Computed values

We ran HISS on tetragonal GaPd$_2$Y$_3$ (P4/mmm) and found that its calculated bandgap is 0.00 eV.

We ran HSE06 on cubic terbium dodecaboride (Fm-3m) (remark: doubtful: the run may have ended in a false, metastable or unconverged electronic or spin state) and found that its density of states within about 0.4 eV of the Fermi energy is 0.188 states/eV per atom and its maximum site-projected spin moment is 6.340 μ_B.